Simulation summary

Q: What does optPBE-vdW give for intermetallic SrMgPt2Al [I-4m2]?
A: The atomic volume is 21.1 Å3/atom.

Task: estimate the SevenNet-0 (machine-learned potential) result for intermetallic ZrCuGa [P-6m2] (remark: doubtful: it relaxed to a cell whose proportions differ from the given one's by over 8%).
Answer: VRH shear modulus G 36.22 GPa, Hill-averaged Young's modulus 98.95 GPa, c11 198.9 GPa, c12 109.7 GPa, c13 108.2 GPa and c33 117.7 GPa

Q: What does LDA give for Hg3ZnSeS2Te [Cm] (remark: doubtful: it includes the strain energy of another functional's geometry)?
A: The ΔH_mix relative to Hg3ZnS3Te (R3m) and Hg3ZnSe3Te (R3m) is 2.416 meV per atom.

Task: estimate the HSE06 result for NiB2 (nickel boride) [Pmmn].
Answer: calculated Eg 0.00 eV